{"compound": "CHNH(ads) → HCN(ads) + H(ads) on Al/Cu-terminated θ-CuAl2(101)", "method": "rev-vdW-DF2", "d_TS(N-H), breaking bond [Å]": 1.59, "magnitude of the imaginary vibrational wavenumber at the saddle point, slab kept rigid [cm-1]": 960, "transition-state net Bader charge of the adsorbate [e]": -1.77, "zero-point energy contribution to the forward activation barrier [eV]": -0.22}